Simulation summary

With SevenNet-l3i5+D3(BJ) (machine-learned potential), we obtain for LaYO3 (space group P3m1) (-1.5% biaxial strain in the (10-10) plane, other dimensions held) a lowest optical phonon frequency at Γ (imaginary shown as negative) of 117.8 cm⁻¹.
With MACE-MPA-0 (machine-learned potential), we obtain for AuS (space group F-43m) an energy difference ΔE with respect to the wurtzite phase of -7.16 meV atom⁻¹.